Simulation summary

HSE gives K2TeBr4 [I4/mmm] a calculated direct gap E_g^dir of 2.69 eV.
the RPA on the spins' coupling (on r²SCAN+U's orbitals) predicts that Mg2VCl6 [C2/m] has a RPA ferromagnetic stabilization energy of -12 meV per magnetic atom.
GGA-PBEsol predicts that A15 Ti3Ir (110) has a surface formation energy of 2.28 J/m2.
r²SCAN+rVV10 gives Cs3NbCl8 [P63mc] an incompressibility of 14 GPa.
HSE06, on r²SCAN's cells predicts that CaGe(BO3)2 [R-3] has a pressure derivative of the HSE06 energy gap of 40.1 meV per GPa and a HSE06 band gap volume deformation potential of -5.25 eV.
HSE gives Y2MoO6 [P42/mnm] a calculated band gap of 3.27 eV.
r²SCAN predicts that BaCaTe4 (102) [P4/nbm] has a surface formation energy of 0.42 J/m2.
r²SCAN+rVV10 predicts that Cs2RbAu3As2 [R-3m] has an E_f of -0.55 eV per atom.
GGA-PBEsol gives TlNi2S2 [I4/mmm] a G-modulus of 20 GPa and a Young modulus of 54 GPa.
r²SCAN gives Ca2Cu2Si [Immm] a G-modulus of 34 GPa and a Young modulus of 85 GPa.
G₀W₀@r²SCAN (with r²SCAN's spin-orbit coupling added) gives cubic Rb2KGaF6 a minimum vertical band gap from one-shot GW with spin-orbit coupling of 10.88 eV and a calculated minimum direct gap minus fundamental gap from G0W0 with spin-orbit coupling of 0.00 eV.
r²SCAN gives K2NaAs [P63/mmc] an E_f of -0.52 eV per atom.